Computed values

ordered Mo0.5W1.5IrCu (space group C222, No. 21) was studied in MACE-MPA-0 (machine-learned potential), where its bulk modulus equals 314 GPa.
zinc-blende Si0.5Ge0.5 was studied in PET-MAD-S 1.6 (machine-learned potential), where its lattice thermal conductivity (κxx + κyy + κzz)/3 at room temperature equals 152.1 W/m-K and its κl,avg (300 K, no isotope scattering) equals 218.2 W/m-K.
ordered Sn0.125Ge0.75Si0.125 (space group P3m1, No. 156) was studied in PBEsol, where its V/N equals 24 Å³ per atom.
RbAcS2 (space group P63/mmc, No. 194) was studied in DD-r²SCANH, where its calculated VBM–CBM gap equals 4.7 eV.
Within r2SCAN, Ti2Se (space group P63/mmc, No. 194) (fixed Ti2S cell) is found to have a lowest optical-branch frequency at the BZ center (negative for an imaginary mode) of 107.7 cm^-1.
Within HLE17, Pb2SnSTeSe (space group Imm2, No. 44) is found to have a hole effective mass mh* harmonically averaged over directions of 0.195 m₀.
ordered Ga0.2In0.8P0.4As0.6 (space group Imm2, No. 44) (biaxially strained by +2% in the (001) plane) was studied in r2SCAN, where its V/N equals 27 Å³ per atom.
Within HSE06, InBiOTe (space group Cmme, No. 67) (pressurized to 1.5 GPa) is found to have a density of states within about 0.2 eV of the Fermi energy of 0.343 states/eV per atom.